Calculations on the Σ7 (321)[-111] symmetric tilt grain boundary in bcc W (pulled along its normal at 0 K with the lateral lattice held, 60-site bicrystal 5.5 Å across at its narrowest with boundaries 13 Å apart, 520 eV cutoff, strain counted from the clean bicrystal's length, tension positive) with RPBE yield a normal stress (at 0% strain) of -0.4 GPa, a normal stress (at 3% strain) of 10.8 GPa, a normal stress (at 6% strain) of 19.8 GPa, a normal stress (at 9% strain) of 26.5 GPa and a normal stress (at 10.5% strain) of 28.9 GPa.
Calculations on C at the coincidence-site interface formed by Mo(110) and 3C-SiC(111) with Si termination (one solute atom per 0.84 nm², matched at 6:5 surface cells, rotated by 19.5°, SiC strained by 2.3% and 0.2%) with DFT (r2SCAN) (remark: not checked against measurements; an idealized interface, with no sites tried inside the SiC) yield a free-surface segregation energy from an interstitial site in bulk Mo (negative if bound) (solute on the Mo fracture surface) of -1.79 eV.
Calculations on gaseous NEt2 (name: diethylaminyl radical) with ωB97X-D3(BJ) yield a shortest C-H bond length of 1.101 Å, a longest C-H bond length of 1.111 Å, a C-C bond length of 1.523 Å and a C-N bond length of 1.440 Å.
With CCSD(T)//ωB97X-D3(BJ), we obtain for the gas-phase dissociative electron attachment e⁻ + BH2(SMe) → BH(SMe) + H⁻ (remark: not checked against measurements) a thermochemical threshold energy at 0 K of 3.67 eV.